Simulation summary

YFe2Ga3 (No. 63) / DFT (r2SCAN) / plasma frequency 1.84 eV / rms Fermi velocity 2.06 ×10⁵ m/s / resistivity times mean free path 33.8 ×10⁻¹⁶ Ω m² / lowest plasma frequency 1.74 eV / highest plasma frequency 2.00 eV / resistivity times mean free path along best axis 29.7 ×10⁻¹⁶ Ω m²
Sr2Cu6ZnAl (No. 12) / DFT (r2SCAN) / plasma frequency 4.01 eV / rms Fermi velocity 5.49 ×10⁵ m/s / resistivity times mean free path 17.6 ×10⁻¹⁶ Ω m² / lowest plasma frequency 3.35 eV / highest plasma frequency 4.35 eV / resistivity times mean free path along best axis 15.2 ×10⁻¹⁶ Ω m²
Ti5BBi3 (No. 193) / DFT (r2SCAN) / plasma frequency 1.80 eV / rms Fermi velocity 2.56 ×10⁵ m/s / resistivity times mean free path 40.2 ×10⁻¹⁶ Ω m² / lowest plasma frequency 1.69 eV / highest plasma frequency 2.00 eV / resistivity times mean free path along best axis 32.2 ×10⁻¹⁶ Ω m²
InGaSn5 (No. 123) / DFT (r2SCAN) / plasma frequency 7.43 eV / rms Fermi velocity 11.0 ×10⁵ m/s / resistivity times mean free path 10.5 ×10⁻¹⁶ Ω m² / lowest plasma frequency 7.23 eV / highest plasma frequency 7.81 eV / resistivity times mean free path along best axis 9.47 ×10⁻¹⁶ Ω m²
Sc4Ru2PdZn (R-3m) / DFT (r2SCAN) / plasma frequency 4.39 eV / rms Fermi velocity 4.75 ×10⁵ m/s / resistivity times mean free path 12.9 ×10⁻¹⁶ Ω m² / lowest plasma frequency 4.38 eV / highest plasma frequency 4.42 eV / resistivity times mean free path along best axis 12.7 ×10⁻¹⁶ Ω m²
Sc3Cu2Ga7 (No. 166) / DFT (r2SCAN) / plasma frequency 3.96 eV / rms Fermi velocity 5.84 ×10⁵ m/s / resistivity times mean free path 19.0 ×10⁻¹⁶ Ω m² / lowest plasma frequency 3.71 eV / highest plasma frequency 4.08 eV / resistivity times mean free path along best axis 17.9 ×10⁻¹⁶ Ω m²
Zr4CoSi (No. 97) / DFT (r2SCAN) / plasma frequency 1.59 eV / rms Fermi velocity 1.71 ×10⁵ m/s / resistivity times mean free path 38.5 ×10⁻¹⁶ Ω m² / lowest plasma frequency 1.35 eV / highest plasma frequency 1.98 eV / resistivity times mean free path along best axis 27.1 ×10⁻¹⁶ Ω m²
BaMgZn4Al2 (R-3m) / DFT (r2SCAN) / plasma frequency 5.16 eV / rms Fermi velocity 7.92 ×10⁵ m/s / resistivity times mean free path 15.6 ×10⁻¹⁶ Ω m² / lowest plasma frequency 3.21 eV / highest plasma frequency 5.90 eV / resistivity times mean free path along best axis 12.3 ×10⁻¹⁶ Ω m²
Zr2Ti (No. 63) / DFT (r2SCAN) / plasma frequency 2.45 eV / rms Fermi velocity 2.78 ×10⁵ m/s / resistivity times mean free path 24.8 ×10⁻¹⁶ Ω m² / lowest plasma frequency 2.14 eV / highest plasma frequency 2.63 eV / resistivity times mean free path along best axis 20.0 ×10⁻¹⁶ Ω m²
Ti2NbZn6 (P6/mmm) / DFT (r2SCAN) / plasma frequency 2.89 eV / rms Fermi velocity 2.89 ×10⁵ m/s / resistivity times mean free path 18.0 ×10⁻¹⁶ Ω m² / lowest plasma frequency 1.96 eV / highest plasma frequency 4.17 eV / resistivity times mean free path along best axis 9.06 ×10⁻¹⁶ Ω m²
Mn2Se3S (No. 164) / r²SCAN+rVV10 / plasma frequency 2.04 eV / rms Fermi velocity 3.61 ×10⁵ m/s / resistivity times mean free path 45.5 ×10⁻¹⁶ Ω m² / lowest plasma frequency 2.02 eV / highest plasma frequency 2.05 eV / resistivity times mean free path along best axis 44.2 ×10⁻¹⁶ Ω m²
La4Rh12B3As (Im-3m) / DFT (r2SCAN) / plasma frequency 3.00 eV / rms Fermi velocity 2.85 ×10⁵ m/s / resistivity times mean free path 20.7 ×10⁻¹⁶ Ω m²
Mg2PtGe (No. 11) / DFT (r2SCAN) / plasma frequency 5.38 eV / rms Fermi velocity 7.20 ×10⁵ m/s / resistivity times mean free path 13.1 ×10⁻¹⁶ Ω m² / lowest plasma frequency 4.34 eV / highest plasma frequency 6.58 eV / resistivity times mean free path along best axis 9.23 ×10⁻¹⁶ Ω m²
AuTi4N2S (P-6m2) / DFT (r2SCAN) / plasma frequency 3.73 eV / rms Fermi velocity 2.95 ×10⁵ m/s / resistivity times mean free path 12.0 ×10⁻¹⁶ Ω m² / lowest plasma frequency 2.54 eV / highest plasma frequency 4.20 eV / resistivity times mean free path along best axis 9.73 ×10⁻¹⁶ Ω m²
AgTeBr4 (No. 66) / r²SCAN+rVV10 / plasma frequency 4.08 eV / rms Fermi velocity 11.3 ×10⁵ m/s / resistivity times mean free path 33.5 ×10⁻¹⁶ Ω m² / lowest plasma frequency 0.28 eV / highest plasma frequency 5.05 eV / resistivity times mean free path along best axis 21.8 ×10⁻¹⁶ Ω m²
Y5Ge2Sb2 (Cmce) / r²SCAN+rVV10 / plasma frequency 1.83 eV / rms Fermi velocity 2.10 ×10⁵ m/s / resistivity times mean free path 33.4 ×10⁻¹⁶ Ω m² / lowest plasma frequency 1.54 eV / highest plasma frequency 1.97 eV / resistivity times mean free path along best axis 29.7 ×10⁻¹⁶ Ω m²